Simulation summary

With GGA-PBE, we obtain for La4Ge3 (I-43d) a calculated density of 6.21 g/cc, an energy above the convex hull of competing phases of -31 meV/atom, a cohesion energy of 4.84 eV/atom and a DOS(EF) of 0.05 per eV per atom. With r²SCAN, we obtain for Pt9B (R3m) a volume of 14.5 Å3/atom. Calculations on PdF4 (I41md) with r²SCAN yield a calculated density of 4.80 g/cc and a cohesion energy of 2.89 eV/atom. Calculations on Na5LiO3 (C2/m) with GGA-PBE yield a formation energy per atom of -1.26 eV/atom. With r²SCAN, we obtain for SrScF5 (C2/c) a calculated Eg (direct) of 7.24 eV. Calculations on Sm2Pt2Cd (P4/mbm) (element: H) with GGA-PBE (remark: 4f levels left out) yield an average H binding energy at interstitial sites of 0.12 eV/atom, a volumetric swelling on hydrogen uptake of 5.7 %, a hydrogen atoms accommodated per host formula unit of 2, an energy of the H-filled structure relative to competing phases of 36 meV/atom and a hydrogen-induced volume expansion per H atom of 3.3 Å3. With GGA-PBE, we obtain for Ti5MoCu2 (I4/mmm) a net magnetic moment μ of 0.00 Bohr magnetons per atom. With r2SCAN+rVV10 fit to orders, mean field, we obtain for Cr2Se2BrCl (P3m1) (transition: Curie) a mean-field TC from exchange constants fitted to the energies of magnetic configurations of 563 K. Calculations on KPt4P (P-1) with r²SCAN yield a volume of 25.6 Å3/atom. Calculations on 3R-AgNiO2 (R-3m) with r2SCAN+U yield a calculated density of 7.18 g/cc, an energy above the convex hull of competing phases of -28 meV/atom and a DOS(EF) of 0.34 per eV per atom. With r²SCAN, we obtain for NiFe2VO6 (R32) a max. atomic moment of 3.72 μB, a Js of 0.00 T and an energetic preference for ferromagnetism over the lowest-lying alternative ordering of -131 meV per magnetic atom. Calculations on MgFe2TeCl4 (C2) with r2SCAN+U yield a net magnetic moment μ of 0.00 Bohr magnetons per atom.